Calculated properties

formula & symmetry & functional & result \\
\hline
Cs2MnV2O6Br2 & Cmm2 & r2SCAN & largest atomic moment 3.95 μB; magnetisation 0.00 T; lead of parallel spins over the best other order -35 meV per magnetic atom \\
Mn$_{2}$RbPO & I4mm, #107 & r2SCAN+rVV10 & largest atomic moment 3.58 μB; magnetisation 0.00 T; lead of parallel spins over the best other order -555 meV per magnetic atom \\
PbPt$_{2}$Gd & P6$_{3}$/mmc, #194 & PBE & largest atomic moment 6.96 μB; magnetisation 0.00 T; size of the spin polarisation at Fermi level 0.0 %; lead of parallel spins over the best other order -2 meV per magnetic atom \\
serrabrancaite (MnPO$_{4}$·H$_{2}$O) & - & r2SCAN+U+rVV10 & largest atomic moment 3.33 μB; magnetisation 0.00 T; lead of parallel spins over the best other order -8 meV per magnetic atom \\